| Formula | Space group | System | Theory | Remark | Result |
|---|---|---|---|---|---|
| monoclinic hafnium oxide | - | W$_{i}$ defect | HSE06 hybrid DFT | a lower state may be missing; this method missed its lab check on levels | zero-phonon line (ZPL) for hole capture at q = +2 3.14 eV; Franck-Condon shift d$_{FC}$ for capture of a hole by a center of charge +2 0.89 eV; ⟨ħω⟩ (h⁺ capture, initial q = +2) 59 meV; lower-bound Huang-Rhys factor for capture of a hole by the defect with charge +2 15.2; classical hole capture barrier (q = +2) 1.42 eV; peak emission energy E$_{em}$ for hole capture at charge +2 (if radiative) 2.25 eV |
| HfZrO4 | P-1 | interstitial Fe, an ordered alloy | r²SCAN with HSE06 band edges | a lower state may be missing | zero-phonon line (ZPL) for hole capture at q = +1 3.19 eV; Franck-Condon shift d$_{FC}$ for capture of a hole by a center of charge +1 1.50 eV; FWHM at room temperature of the luminescence from hole capture by a centre of charge +1 0.74 eV |
| alpha-quartz SiO2 | P3221 | interstitial Ag | r²SCAN with HSE06 band edges | a lower state may be missing | zero-phonon line (ZPL) for hole capture at q = -1 5.97 eV; Franck-Condon shift d$_{FC}$ for capture of a hole by a center of charge -1 1.16 eV; ⟨ħω⟩ (h⁺ capture, initial q = -1) 74 meV; lower-bound Huang-Rhys factor for capture of a hole by the defect with charge -1 15.8; classical hole capture barrier (q = -1) 4.96 eV; FWHM at room temperature of the luminescence from hole capture by a centre of charge -1 0.73 eV |
| zinc-blende GaAs | F-43m | interstitial Ta | DD-RSH-CAM | a lower state may be missing; this method missed its lab check on levels | zero-phonon line (ZPL) for hole capture at q = +1 0.92 eV; Franck-Condon shift d$_{FC}$ for capture of a hole by a center of charge +1 0.21 eV; ⟨ħω⟩ (h⁺ capture, initial q = +1) 24 meV; lower-bound Huang-Rhys factor for capture of a hole by the defect with charge +1 8.8; classical hole capture barrier (q = +1) 0.61 eV; peak emission energy E$_{em}$ for hole capture at charge +1 (if radiative) 0.71 eV |
| hexagonal boron nitride | - | Ba$_{B}$ defect | HSE06 hybrid DFT | not checked against measurements | zero-phonon line (ZPL) for electron capture at q = 0 3.42 eV; structural relaxation energy after a defect of charge 0 captures an electron 0.63 eV; average vibrational quantum for electron capture by a centre of charge 0 111 meV; classical ΔE$_b$ for nonradiative electron capture at charge 0 3.08 eV; luminescence band maximum for radiative capture of an electron by the defect with charge 0 2.79 eV; PL FWHM (300 K, electron capture, initial charge 0) 0.63 eV |
| zinc-blende GeSi | - | Ag$_{Si}$ defect | r²SCAN with HSE06 band edges | - | zero-phonon line (ZPL) for hole capture at q = -1 0.66 eV; Franck-Condon shift d$_{FC}$ for capture of a hole by a center of charge -1 0.10 eV; ⟨ħω⟩ (h⁺ capture, initial q = -1) 30 meV; lower-bound Huang-Rhys factor for capture of a hole by the defect with charge -1 3.4; classical hole capture barrier (q = -1) 0.76 eV; FWHM at room temperature of the luminescence from hole capture by a centre of charge -1 0.18 eV |
| tetragonal barium titanate | No. 99 | Ni$_{i}$ defect | r²SCAN with HSE06 band edges | the perfect host is probably unstable at 0 K; a lower state may be missing | zero-phonon line (ZPL) for electron capture at q = +3 2.45 eV; structural relaxation energy after a defect of charge +3 captures an electron 0.82 eV; average vibrational quantum for electron capture by a centre of charge +3 71 meV; S (Huang–Rhys, lower bound) for e⁻ capture at q = +3 11.4; classical ΔE$_b$ for nonradiative electron capture at charge +3 0.82 eV; PL FWHM (300 K, electron capture, initial charge +3) 0.61 eV |
| B-tantalum pentoxide | - | Sn$_{Ta}$ defect | HSE06 hybrid DFT | not checked against measurements | zero-phonon line (ZPL) for electron capture at q = 0 3.83 eV; structural relaxation energy after a defect of charge 0 captures an electron 1.57 eV; average vibrational quantum for electron capture by a centre of charge 0 51 meV; S (Huang–Rhys, lower bound) for e⁻ capture at q = 0 30.7; classical ΔE$_b$ for nonradiative electron capture at charge 0 0.82 eV; luminescence band maximum for radiative capture of an electron by the defect with charge 0 2.26 eV |
| 2H-molybdenum disulfide | - | Bi$_{S}$ defect | r²SCAN+rVV10 with HSE06 band edges | this method missed its lab check on levels | zero-phonon line (ZPL) for electron capture at q = 0 1.14 eV; structural relaxation energy after a defect of charge 0 captures an electron 0.06 eV; PL FWHM (300 K, electron capture, initial charge 0) 0.13 eV |
| ZnInGaO4 | R3m | Re on In's site | r²SCAN with HSE06 band edges | - | zero-phonon line (ZPL) for electron capture at q = +2 1.52 eV; structural relaxation energy after a defect of charge +2 captures an electron 0.77 eV; average vibrational quantum for electron capture by a centre of charge +2 67 meV; S (Huang–Rhys, lower bound) for e⁻ capture at q = +2 11.4; classical ΔE$_b$ for nonradiative electron capture at charge +2 0.19 eV; PL FWHM (300 K, electron capture, initial charge +2) 0.58 eV |
| rutile TiO2 | P42/mnm | P on Ti's site | r²SCAN with HSE06 band edges + a polaron self-interaction correction | this method missed its lab check on levels | zero-phonon line (ZPL) for hole capture at q = 0 3.07 eV; Franck-Condon shift d$_{FC}$ for capture of a hole by a center of charge 0 0.67 eV; ⟨ħω⟩ (h⁺ capture, initial q = 0) 77 meV; lower-bound Huang-Rhys factor for capture of a hole by the defect with charge 0 8.6; classical hole capture barrier (q = 0) 2.16 eV; FWHM at room temperature of the luminescence from hole capture by a centre of charge 0 0.56 eV |
| zinc-blende aluminum arsenide | - | Au$_{i}$ defect | DD-RSH-CAM | a lower state may be missing; a charge may not be stable; this method missed its lab check on levels | zero-phonon line (ZPL) for hole capture at q = 0 1.72 eV; Franck-Condon shift d$_{FC}$ for capture of a hole by a center of charge 0 0.32 eV; ⟨ħω⟩ (h⁺ capture, initial q = 0) 29 meV; classical hole capture barrier (q = 0) 1.51 eV; peak emission energy E$_{em}$ for hole capture at charge 0 (if radiative) 1.40 eV; FWHM at room temperature of the luminescence from hole capture by a centre of charge 0 0.32 eV |